Crystal, Space group, Case, Functional, Formation energy [eV]
Cd₃Zn₃S₂Se₄, #6, "Hᵢ⁰ center, 24-atom cell, from the pure elements", r²SCAN+D3(BJ), 2.35